Formula; System; Functional; Absorbed-to-incident intensity ratio I_abs/I0 at 193 nm (free-standing film) [%]
Rb2AuCuTe2; (100)-oriented film, thickness t ≈ 8 Å (ordered-cell indices), K substitution at the outermost Rb sites; PBEsol; 7.990